Calculated properties

MoSi2, (110) surface, C11b structure, unreconstructed by r2SCAN+rVV10 on rescaled PBEsol geometries (remark: not checked against measurements) => work function Φ 4.17 eV
Si32P4O74 supercell representing PSG with Si/P = 8, reaction P-O + HF → P-F + H-O of one molecule with one P-O bond, activated complex at one representative 1.55 Å bond, target P linked to 4 O, leaving-group O linked to 1 P and 1 Si at 147° to that bond by r2SCAN+rVV10 (remark: the glass is a bond-switching model; other bonds change too; the highest of 3 saddles; the H passes by way of another atom; a higher saddle may lie on the way) => partial charge of the attacked phosphorus from Bader analysis 3.77 e, atoms-in-molecules (AIM) net charge of the leaving oxygen -1.49 e, Bader charge on the F atom of the molecule -0.82 e, Bader charge on the transferred H atom 0.66 e
low quartz (silicon dioxide), Re_Si defect, charge -1, spin 2, about C2 symmetry, nucleus: Si with 4 O at 1.58 to 1.63 Å, 3.18 Å from the atom with the most spin, mean of 2 alike by HSE06 (remark: the ground state is unsure) => ∫(ρ↑ − ρ↓) dV over the atom's Voronoi cell 0.010 electrons, net s-electron spin within the atom's projector augmented-wave sphere 0.003 electrons, site-projected net spin of p character (PAW sphere) 0.004 electrons, integrated d spin density inside the atomic PAW sphere 0.004 electrons
the reaction CHCC* → CH* + C2* on Si-terminated C49-TiSi2(021) (axes a < c < b) by rev-vdW-DF2 (remark: this method missed its lab check) => forward activation barrier from the adsorbed reactant 1.49 eV
free pair of neutral bromine and strontium atoms, vs. E_cm, classical scattering on the repulsive part of V(r), lowest state found by scalar-relativistic CCSD(T) (remark: not checked against measurements) => transport cross section at 100 eV 5.03 Å², transport cross section at 300 eV 2.96 Å², transport cross section at 1000 eV 1.52 Å², transport cross section at 3000 eV 0.800 Å²
TiN (100), bare, reaction HfCp2Me2 → Hf(C5H5)Me2* + C5H5* (HfCp2Me2 = bis(cyclopentadienyl)dimethylhafnium), simulation cell cross-section 1.16 nm² by optB88-vdW//r2SCAN+rVV10 (remark: not checked against measurements) => reaction energy from the separated reactants to the adsorbed products -0.96 eV
metathesis reaction Ga(CH3)3 + BCl3 → Ga(CH3)2Cl + BCl2CH3 in the gas phase by transition-state theory with Eckart tunneling on r2SCAN-D4//ωB97X-D3(BJ) (remark: not checked against measurements) => log₁₀[k_∞(100 °C)/(cm³ molec⁻¹ s⁻¹)] -17.5, log₁₀[k_∞(200 °C)/(cm³ molec⁻¹ s⁻¹)] -16.9, log₁₀[k_∞(300 °C)/(cm³ molec⁻¹ s⁻¹)] -16.4, log₁₀[k_∞(400 °C)/(cm³ molec⁻¹ s⁻¹)] -16.0
ligand exchange in water ([Al(HO2)2(H2O)4]⁺ + HO2⁻ ⇄ [Al(HO2)3(H2O)3] + H2O), ligand, in any protonation state: peroxide by PBE0-D3(BJ)/SMD//B3LYP-D4 with no outer waters (remark: the same calculation in ωB97M-V/SMD missed its lab check; the method's mean absolute error on like measurements is 8.8 log units) => log stability constant (log₁₀ K) at 25 °C 13.1
VAl3 (space group I4/mmm), (112) surface, axes: 3.8 × 3.8 × 8.3 Å by RPBE//rev-vdW-DF2 (remark: not checked against measurements) => work function Φ 4.28 eV
PbS⁺ formation from gas-phase PbS2 (e⁻ + PbS2 → PbS⁺ + S + 2e⁻) by ωB97M-V//ωB97X-D3(BJ) (remark: not checked against measurements) => thermochemical threshold E_th(0 K) 10.52 eV
splitting of chemisorbed SiF3I into adsorbed SiF2I and a fluorine adatom on Si-terminated WSi2(112) with the tetragonal structure by rev-vdW-DF2 => breaking Si-F bond distance at the TS 1.78 Å, ν‡ (magnitude of the imaginary frequency, fixed slab) 88 1/cm, net QTAIM charge on the adsorbate in the transition state -0.55 e, ΔZPE‡ (forward) -0.04 eV
anion-substituted WZ Al0.67Sc0.33N ([As] = 2.08% of anions), zero stress, one Al32Sc16N47As special quasirandom structure (SQS) by r2SCAN+rVV10 => mean atomic charge of Al from Bader analysis 2.49 e, mean atomic charge of Sc from Bader analysis 1.88 e, mean atomic charge of N from Bader analysis -2.29 e, mean atomic charge of As from Bader analysis -2.14 e
amorphous Al2O3 on monolayer MoS2, O atom (bonded to 3 Al at 1.74 to 1.87 Å; 6.4 Å into the amorphous Al2O3 from the interface) in a stack by HSE06 on HSE06+D3(BJ) geometries (remark: one small model of the interface) => IAO-derived net atomic charge q(O) in the ground state -0.90 e
amorphous oxide with a metal composition of In:Ga:Zn = 10:1:1, O atom (of a hydroxyl; neighbours In at 2.13 Å (which has 6 O), In at 2.25 Å (6 O), In at 2.34 Å (6 O); H at 1.008 Å; 1.01 Å from the defect) at interstitial H (charge +1; as a hydroxyl; nearest metals Zn at 2.2 Å, In at 2.6 Å, In at 2.7 Å, In at 2.8 Å and In at 2.9 Å) by r2SCAN (remark: not checked against measurements; a learned potential made the glass; without the cell's charged background, about 0.2 eV higher per unit of positive charge; with the core hole its sign may differ) => O 1s binding energy shift in the initial-state approximation, relative to the O mean in the pristine film 0.94 eV, initial-state contribution to the O 1s binding energy shift, referenced to the same atom with no defect present 1.17 eV
solid C8H28N8Si (SMILES CN(C)N[Si](NN(C)C)(NN(C)C)NN(C)C), molecular solid, P2/c, 4 f.u. per primitive cell by r2SCAN-D4//rev-vdW-DF2 (remark: the same calculation in rev-vdW-DF2 missed its lab check on differences between like compounds) => vibrationless sublimation energy Δ_subE at 0 K 117.9 kJ mol⁻¹, subl. enthalpy (298 K, ΔE_static − 2RT approximation) 112.9 kJ mol⁻¹, D4 dispersion correction to the static sublimation energy 66.0 kJ mol⁻¹
N_S in free-standing monolayer GaS by rev-vdW-DF2 (remark: not checked against measurements) => zero-charge formation energy from gaseous N2 and α-S 2.21 eV
a single Mo adatom on bare GaN(10-10), unreacted with the surface by rev-vdW-DF2 (remark: the same calculation in r2SCAN+rVV10 missed its lab check) => energy gain on adsorption of an isolated atom, E(slab) + E(free atom) − E(adatom/slab) 3.34 eV
Ruddlesden-Popper Sr4Ti3O10 in which La occupies 1 of the Sr sites and Al occupies 1 of the Ti sites in each 2-formula-unit cell, lowest arrangement found, stress-free, space group C2, the ideal Ruddlesden-Popper cell's axes a ≤ b by PBEsol on r2SCAN+rVV10 geometries (remark: this method missed its lab check) => optical relative permittivity parallel to a 5.51, b-axis optical permittivity 5.43, optical dielectric constant along the c axis 5.24
Si-site-doped SiGe (F-43m) with 7.3×10²⁰ B atoms per cm³ (3.12% of that sublattice), periodically doped ordered alloy, neutral impurities, r2SCAN cell parameters from before doping, excluding SOC by TASK on r2SCAN geometries (remark: the same calculation in HSE06 missed its lab check) => plasma effective mass of holes (undoped host, rigid bands, same carrier density) 0.293 m_e, unscreened plasma frequency ħω_p (rigid-band model of the undoped host, same hole density) 1.86 eV
amorphous HfO2/amorphous InGaZnO4 heterostructure, O atom (bonded to 3 Hf at 2.05 to 2.19 Å; 5.4 Å from the defect's centre; 4.1 Å into the amorphous HfO2 from the interface) at an O vacancy with added 2 F (charge 0; 0.8 Å into the amorphous HfO2 from the interface) in a stack by r2SCAN ΔSCF on HSE06 geometries (remark: atoms' shifts narrowly missed their lab check; one small model of the interface; includes a wider rearrangement of the stack; atoms move off their sites) => O 1s core-level shift (CLS) referenced to the same atom in the defect-free cell -0.19 eV
surface dissociation step HCO* + * → CH* + O* on Al/Ni-terminated NiAl(110) by rev-vdW-DF2 => breaking C-O bond distance at the TS 1.73 Å, ν‡ (magnitude of the imaginary frequency, fixed slab) 449 1/cm, net QTAIM charge on the adsorbate in the transition state -1.77 e, ΔZPE‡ (forward) -0.06 eV
Pt (platinum) (space group #225), S adatom on the (111) surface, unreconstructed, with the A step (close-packed, with a square microfacet), on the vicinal (557) surface with terraces 13.6 Å wide, one S per 8.3 Å of step, with S at the step, in an fcc hollow, bonded to 2 Pt of the step's foot and 1 Pt of the terrace by PBEsol (remark: not checked against measurements; on a coarse k-mesh; may be a saddle) => site energy referenced to the most favourable position at the step 0.44 eV
gas-phase reaction Be(NEt2)2 → Be(NHEt)(NEt2) + C2H4 by ωB97M-V//PBE0-D3(BJ) (remark: not checked against measurements) => ΔH_rxn at 298 K 76.1 kJ mol⁻¹, reaction free energy at 298 K and 1 bar 29 kJ mol⁻¹, reaction free energy at 500 K and 1 bar -5 kJ mol⁻¹, reaction free energy at 700 K and 1 bar -39 kJ mol⁻¹
AlSc (space group #221), random substitution of aluminum by scandium, defect-to-lattice-site ratio 6.1:100, corresponding to 12% of the aluminum positions by r2SCAN on PBEsol geometries (remark: run without spin, though such a defect may be magnetic) => g(E_F), electronic density of states per atom at the Fermi level 0.65 states/(eV atom)
pristine α-Al2O3(0001), C atom (in C5H7O2; bonded to O and 2 C; one of 2 alike) of reacted acetylacetone (enol) (split into C5H7O2 (on Al) and H (on O)), adsorption density 0.73 nm⁻² by HSE06 ΔSCF on r2SCAN+rVV10 geometries (remark: other products may be lower; less sure, as electrons probably drifted into a level that the hole pulls down) => C 1s core ionization energy (relative to the vacuum level of the surface with no adsorbate, calibrated using one experimental peak) 292.77 eV
clean (101) surface of anatase TiO2 with 2.6 O nm⁻² exchanged for F at a ratio of 2 F per O, removal of one surface atom as TiF4(g), 1.16 nm^2 surface supercell by rev-vdW-DF2//r2SCAN+rVV10 (remark: not checked against measurements; an upper bound) => minimum removal energy over the sites sampled, any ligands coming from the surface 2.90 eV
the reaction MoH2(EtCp)* → MoH2* + (EtCp)* on Mo(110) by harmonic transition-state theory on optB88-vdW//rev-vdW-DF2 (remark: the same calculation in rev-vdW-DF2 missed its lab check on barriers; a much lower path may exist; DFT didn't follow the whole path) => log10(k_f/s⁻¹) at 200 °C -2.7, log10(k_f/s⁻¹) at 300 °C 0.0, log10(k_f/s⁻¹) at 400 °C 1.9, log₁₀(k_−1/s⁻¹), reverse step, per site with θ = 1 for each reacting adsorbate, T = 300 °C 0.8
reaction SiCl2I(g) + e⁻ → SiClI(g) + Cl⁻(g) by B2GP-PLYP-D3(BJ)//ωB97X-D3(BJ) (remark: not checked against measurements) => thermochemical threshold E_th(0 K) -0.60 eV
oxygen vacancy in TiN(001)/m-HfO2(010)/TiN(001) stack (+7.5 O/nm²), in m-HfO2, 7.0 Å from the outermost atomic plane of the electrode at interface 2, coordinated by 4 Hf, 9.4×10¹³ cm⁻² by r2SCAN (remark: one site in one model; only metastable here; a level is partly filled, so the charge isn't a whole one) => electron transfer to the electrode from the defect (QTAIM/Bader), number of electrons 0.03
BN (space group F-43m), C on N's site, charge -1, atom: N with 4 B at 1.54 to 1.59 Å, 2.6 Å from the defect by PBEsol ΔSCF on r2SCAN geometries (remark: such values missed their lab check) => N 1s core-level binding energy shift from the defect-free crystal -0.83 eV
free-standing (010) slab of polar orthorhombic (Pca21) ZrO2 with 6 cation layers, bulk P ∥ c, 2×1 cell, adsorbate-free by r2SCAN+rVV10 (remark: not checked against measurements) => polar displacement at the film center normalized to the bulk value (along the bulk polar direction) 82 %, magnitude of the in-plane cation–anion polar displacement at the film center 0.243 Å, magnitude of the out-of-plane cation–anion polar displacement at the film center 0.000 Å
MoOCl3 adsorbed on the Si-terminated Mo3Si(110) surface by detailed balance with unit sticking on RPBE//rev-vdW-DF2 (remark: the same calculation in rev-vdW-DF2 missed its lab check on binding energies) => lg(k_des/s⁻¹) at T = 200 °C 8.0, lg(k_des/s⁻¹) at T = 300 °C 10.0, lg(k_des/s⁻¹) at T = 400 °C 11.4